Within LAK on r²SCAN geometries, an H atom (neighbours Ga at 1.83 Å (which has 5 O), In at 1.88 Å (4 O); nearest O at 2.54 and 2.57 Å) at interstitial H (charge -1; as H on metal; nearest metals Ga at 1.8 Å, In at 1.9 Å, Ga at 2.7 Å, Zn at 3.0 Å and In at 3.1 Å) in amorphous InGaZnO4 (remark: such values missed their lab check, which had only other elements; a learned potential made the glass; usually not the lowest form at this charge) is found to have a quadrupole coupling C_Q of ²H of 0.057 MHz and a field-gradient asymmetry η of 0.29.